Simulation summary

Crystal; System; Functional; Remark; Result
bare W(100); one impact of a neutral 15 eV He atom, incident along the normal, on a line that passes 1.45 Å from W at the top and 1.35 Å from W 1.5 Å below the top, slab at 0 K, depths below the host's highest atom, negative above it; r²SCAN molecular dynamics; one trajectory, not a mean; "distance from the projectile to the nearest atom at 16.2 fs 1.55 angstrom; distance from the projectile to the nearest atom at 19.6 fs 1.47 angstrom; distance from the projectile to the nearest atom at 27.5 fs 1.22 angstrom; distance from the projectile to the nearest atom at 45.3 fs 1.68 angstrom; distance from the projectile to the nearest atom at 85.5 fs 1.45 angstrom; distance from the projectile to the nearest atom at 164.5 fs 1.80 angstrom"
bare Pt(111); one impact of a neutral 4 eV Xe atom, incident at 45° from the normal, on a line that passes 1.40 Å from Pt at the top and 1.12 Å from Pt at the top, slab at 0 K, depths below the host's highest atom, negative above it; r²SCAN molecular dynamics; one trajectory, not a mean; "distance from the projectile to the nearest atom at 160.8 fs 2.45 angstrom; distance from the projectile to the nearest atom at 172.8 fs 2.45 angstrom; distance from the projectile to the nearest atom at 244.8 fs 2.98 angstrom; distance from the projectile to the nearest atom at 316.8 fs 3.57 angstrom; distance from the projectile to the nearest atom at 352.8 fs 4.02 angstrom; distance from the projectile to the nearest atom at 424.8 fs 4.57 angstrom"
initially clean buckled-dimer Si(100)-p(2×2) with 13.5 F atoms added per nm²; one impact of a neutral 25 eV Ar atom, incident along the normal, on a line that passes 1.99 Å from F 0.9 Å above the top and 1.23 Å from F 0.2 Å below the top, slab at 0 K, depths below the host's highest atom, negative above it; r²SCAN molecular dynamics; one trajectory, not a mean; "distance from the projectile to the nearest atom at 1.2 fs 3.26 angstrom; distance from the projectile to the nearest atom at 7.1 fs 2.78 angstrom; distance from the projectile to the nearest atom at 13 fs 2.38 angstrom; distance from the projectile to the nearest atom at 19 fs 2.14 angstrom; distance from the projectile to the nearest atom at 25.4 fs 1.80 angstrom; distance from the projectile to the nearest atom at 28.2 fs 1.77 angstrom"
a-SiO₂ (free OH areal density 1.4 nm⁻²); one impact of a neutral 25 eV Ar atom, incident along the normal, on a line that passes 1.52 Å from O 3.6 Å below the top and 1.12 Å from O 6.3 Å below the top, slab at 0 K, depths below the host's highest atom, negative above it; r²SCAN molecular dynamics; "one trajectory, not a mean; a learned potential made the glass"; distance from the projectile to the nearest atom at 517.5 fs 3.73 angstrom
fluorinated (-111)-oriented surface of monoclinic-phase HfO₂ with fluorine at 18.3 atoms per square nanometre; one impact of a neutral 25 eV H atom, incident along the normal, aimed at a point 0.1 Å from the highest Hf atom, on a line that passes 0.54 Å from F 1.8 Å above the top and 0.10 Å from Hf at the top, slab at 0 K, depths below the host's highest atom, negative above it; r²SCAN molecular dynamics; one trajectory, not a mean; distance from the projectile to the nearest atom at 16.7 fs 2.94 angstrom